Simulation summary

Crystal, Symmetry, System, Method, Remark, Result
a Ga vacancy near the interface of SiO2 on the polar faces of Al0.25Ga0.75N, -, "1.2 Å into the Al0.25Ga0.75N from interface 2, the N face, (000-1), of Al0.25Ga0.75N against SiO2, at a site bonded to 4 N, Fermi level at the VBM of Al0.25Ga0.75N, against α-Ga", r2SCAN meta-GGA, one site in one model; the defect moves or rebonds away from this site; not checked against measurements, formation energy (charge -1) 7.22 eV; formation energy (charge -2) 8.65 eV
AA-stacked bilayer 1T-CdBr2, -, "bottom-up stacking notation, uppercase anions", DFT-LDA, not checked against measurements, interlayer spacing between the facing atomic planes 3.013 Å; interlayer shear mode of rigid layers 13.9 cm-1; interlayer breathing mode of rigid layers 26.6 cm-1
α-cristobalite SiO2(101) with 4.9 single Si-OH groups per nm², -, "reaction O-Mn(EtCp)* + HCOOH → O-Mn(O2CH)* + EtCpH (co-reactant's ligand exchange; following O-H* + Mn(EtCp)2 → O-Mn(EtCp)* + EtCpH; the grafted Mn is bonded to one O and one OH of the surface), 1.63 nm² surface cell", RPBE//r2SCAN+rVV10, not checked against measurements, "adsorption energy before reaction (negative if bound) -0.19 eV; reaction energy (from the separated reactants to the separated products) -0.70 eV; reaction energy (from the separated reactants to the adsorbed products, before desorption) -0.83 eV; desorption energy of the gaseous product 0.13 eV"
4H-carborundum, P63mc, "substitutional Be impurity at the C site, 4H polytype, charge +3, spin 1/2, on the quasi-cubic site of C, about C1 symmetry, nucleus: C with 4 Si at 1.84 to 1.90 Å, 3.64 Å from the atom with the most spin", HSE06 hybrid DFT, -, principal ¹³C hyperfine value (smallest in size) 12.3 MHz; principal ¹³C hyperfine value (middle in size) 12.5 MHz; principal ¹³C hyperfine value (largest in size) 20.4 MHz; core-polarization part of the isotropic ¹³C hyperfine coupling -2.34 MHz
"mono-F-terminated Ge(110), one F per top-layer Ge", -, "etch step F(g) → F (on its neighbour Ge), with the surface's Ge-Ge parted (the first reaction of F• near the Ge-Ge chain bond of (*Ge)(*GeF)2GeF), 1.36 nm² surface cell", r2SCAN+rVV10, -, zero-point correction to the reaction energy (from the separated reactants to the product) 0.05 eV
2H-molybdenum(IV) sulfide, -, substitutional Cl impurity at the S site, DD-RSH-CAM, this method missed its lab check, transition level below conduction band (+1/0) 0.57 eV
titanium(IV) carbide, Fm-3m, "S interstitial, S_C plus the kicked-out C atom, p_S2 = 1 bar, competing compounds not considered", PBEsol on rescaled r2SCAN geometries, "not checked against measurements; the lowest interstitial has a host atom off its site, which may take a high barrier to reach; in the undisturbed crystal it would dissolve less, bind to vacancies much more strongly and perhaps move faster", log10 of the solubility in S atoms per host atom (100 °C) -30.6; log10 of the solubility in S atoms per host atom (400 °C) -18.8; log10 of the solubility in S atoms per host atom (800 °C) -13.3
bare a-InGaZnO4, -, "etch step *InCl + HCl(g) → *InCl-Cl + H (on 1 O) (HCl splitting its H-Cl bond; once the site has reacted with 1 HCl), site containing one In initially bound to O atoms 1.96, 2.01, 2.13 and 2.22 Å away, 1.16 nm² slab cell", r2SCAN+rVV10, one patch of a glass that a learned potential made; the reference surface relaxed to a lower form; the saddle may be that of another motion; the site starts with other ligands than the equation's; so low a frequency is only rough, lower bound on the transition state's imaginary frequency 196 cm-1
polar o-phase (Pca21) ZrO2 (101) film with 5 layers of metal ions and vacuum on both sides, -, "polar c axis, bare surfaces", r2SCAN+rVV10, not checked against measurements; it may have no barrier to the lower form; only metastable, polar displacement in the film's middle as a share of the bulk's (along the bulk's direction) 75 %; polar displacement of the cations relative to the anions in the film's middle (in-plane magnitude) 0.254 Å; polar displacement of the cations relative to the anions in the film's middle (toward the positive face) 0.076 Å
Zr adatom on Mg(0001), -, -, r2SCAN+rVV10, -, distance to the nearest Mg atom (at the easiest hop's saddle) 2.84 Å; height above the clean surface's outermost atom (at the easiest hop's saddle) 2.01 Å; magnitude of its Hirshfeld spin moment (at the easiest hop's saddle) 2.38 μB
WOCl4 adsorbed on bare Mo(110), -, "coverage 0.89 per nm², intact", r2SCAN+rVV10, "partly dissociated, with a bond stretched by over 18%; at best metastable, as a reacted form is lower in r2SCAN+rVV10", net Bader charge on the adsorbate -2.33 e; work function change on adsorption 0.46 eV
aqueous cleavage of the Si-N bond of Si(SiH3)2(NH2)-NHSiH3 (a cluster model of silicon-rich nitride) by HF with H3O⁺, -, "1 M pre-complexed etchant, +3 explicit H2O, associative route", ωB97M-V/SMD//B3LYP-D4, "this method missed its lab check; no saddle was found, so a constrained structure stands in for it", electronic energy of the third transition state relative to the separated reactants (Si-N breaks) -103.1 kJ/mol
β-Si3N4(0001) with 6.0 NH2 and 6.0 NH per nm², -, "band of the rock of CH3 bonded to N (mixed with the antisymmetric N-C stretch of CH3 bonded to N; the 3rd highest in wavenumber of 3 such; 4 modes per cell) at the reacting site after the step N-H* + HfCp(NMe2)3 → N-Hf(C5H5)(NMe2)2* + HNMe2, 1.5 nm² cell", DFT (PBEsol), not checked against measurements; the product may have lower forms, "infrared intensity (per cell, field normal to the surface) 0.5 km/mol"
gaseous SiMe3(NCO), -, name: (isocyanato)trimethylsilane, G0W0@ωB97X-D3(BJ)//ωB97X-D3(BJ), -, "binding energy of occupied level 1 (counted from the highest, with levels of like energy grouped) 10.7 eV; binding energy of occupied level 2 (counted from the highest, with levels of like energy grouped) 11.9 eV; binding energy of occupied level 3 (counted from the highest, with levels of like energy grouped) 13.9 eV; binding energy of occupied level 4 (counted from the highest, with levels of like energy grouped) 13.9 eV; binding energy of occupied level 5 (counted from the highest, with levels of like energy grouped) 14.2 eV; binding energy of occupied level 6 (counted from the highest, with levels of like energy grouped) 14.7 eV"
InAl7N8, Cm, "Sr on In's site, an ordered alloy, with the pure elements as reservoirs", rev-vdW-DF2 with HSE06 band edges, not checked against measurements, formation energy with Fermi level in mid gap 1.66 eV; most stable charge with Fermi level in mid gap -1 e
complex of one oxygen vacancy and 2 hydrogen atoms near the interface of amorphous Al2O3 with the β-Ga2O3(-201) substrate, -, site 3.3 Å deep in the β-Ga2O3 layer from interface 1, TASK, one site in one model; a metastable level in HSE06; the same calculation in HSE06 missed its lab check, transition level above valence band of β-Ga2O3 (+1/0) 1.94 eV
the reaction CH3CH2OH* → CH3CHOH* + H* on Ru(0001) precovered with 0.6 cymene per nm², -, "1.59 nm² cell, cymene: p-cymene", rev-vdW-DF2, this method missed its lab check on clean surfaces' barriers; the clean surface's cell may differ in width, "energy of the transition state less that on the clean surface, both relative to the gas 0.10 eV"
amorphous Ga-Zn-O with Ga:Zn = 1:2, -, "O atom (of a hydroxyl; neighbours Ga at 1.89 Å (which has 4 O), Zn at 2.03 Å (4 O); H at 0.999 Å; 1.0 Å from the defect) at interstitial H (charge +1; as a hydroxyl; nearest metals Ga at 2.4 Å, Zn at 2.4 Å, Zn at 2.5 Å, Zn at 2.9 Å and Zn at 3.0 Å)", LAK on r2SCAN geometries, such values missed their lab check; a learned potential made the glass; includes a lasting rearrangement of the glass, quadrupole coupling C_Q of ¹⁷O 6.41 MHz; field-gradient asymmetry η 0.54
"atomic N adsorbed on AlN(0001), with three F for every four top Al atoms", -, coverage 1.00 per nm², rev-vdW-DF2//r2SCAN+rVV10, not checked against measurements; the slab has an unscreened polarization field; a bond of the surface opens, adsorption energy (negative if bound) -2.69 eV; adsorption energy (against half a free N2 molecule) 2.46 eV
a free-standing (010) film of 2 cation layers cut from polar orthorhombic (Pca21) HfO2, -, "polar axis c, in-plane lattice relaxed, with areas as cut, bare", r2SCAN+rVV10, "this method missed its lab check; the film left that phase as it relaxed, and what it became depends on the search", "change from the bulk in the spacing between cation layers 1 and 2 (counted from the surface, mean of both faces) 2.6 %"
RuSi, Pm-3m, "under a constant hydrostatic tension of 2 GPa, in tension along [111], other stresses relaxed, stress and strain counted from the hydrostatic state", r2SCAN meta-GGA, past the first instability in r2SCAN, "lowest phonon frequency (over a small supercell's wavevectors without the translations, negative if imaginary, at 7.5% tensile strain) -0.97 THz; lowest phonon frequency (over a small supercell's wavevectors without the translations, negative if imaginary, at 10% tensile strain) -2.88 THz; lowest phonon frequency (over a small supercell's wavevectors without the translations, negative if imaginary, at 17.5% tensile strain) -4.34 THz"
zinc-blende GaP, F-43m, "O on P's site next to S on P's site, charge +1, spin 1/2, about Cs symmetry, nucleus: Ga with 4 P at 2.35 to 2.36 Å, 3.93 Å from the atom with the most spin, mean of 2 alike", PBEsol on HSE06 geometries, this charge is never the stable one; the isotropic part lacks core polarization, isotropic ⁶⁹Ga hyperfine coupling a 82.5 MHz; axial ⁶⁹Ga hyperfine coupling b (A∥ = a + 2b) 5.02 MHz
an N vacancy near the interface of Al2O3 on Al0.25Ga0.75N(0001), -, "6.1 Å into the Al0.25Ga0.75N from interface 2, the N face, (000-1), of Al0.25Ga0.75N against Al2O3, total charge +1, reaction: the N vacancy + H2 → 2 H on its cations", HSE06 + transition-state theory with a kT/h prefactor, "one path at one site in one model; the H2 is bound to the site; more than one step, with one saddle converged; not checked against measurements", log10 of the zero-point-corrected reverse rate per second (at 125 °C) -11.0; log10 of the zero-point-corrected reverse rate per second (at 400 °C) -1.0
amorphous In-Zn-O with In:Zn = 1:2, -, "O atom (bonded to 2 In and 2 Zn; 2.75 Å from the defect) at an O vacancy (charge 0; the missing O was bonded to 3 In and 2 Zn; nearest metals Zn at 1.6 Å, In at 1.9 Å, In at 2.4 Å, Zn at 2.4 Å and In at 2.7 Å)", LAK on r2SCAN geometries, such values missed their lab check; a learned potential made the glass; includes a lasting rearrangement of the glass, quadrupole coupling C_Q of ¹⁷O 1.55 MHz